Simulation summary

Formula & Space group & Case & Theory & DOS within ~0.4 eV of E$_F$ [states/eV per atom] \\
\hline
trigonal Ba3 Bi2 O9 Sc1 & No. 164 & Sb substitutional on Bi, substituted fraction x = 1/4 & r2SCAN & 0.113 \\